First-principles data

compound	space group	theory	remark	ΔH_mix relative to Ag₇AuAl₂Sb (Cm) and Ag₇AuGe₂Sb (Cm) [meV per atom]
monoclinic Ag7 Al1 Au1 Ge1 Sb1	Cm, monoclinic	LDA	doubtful: it includes the strain energy of another functional's geometry	1.791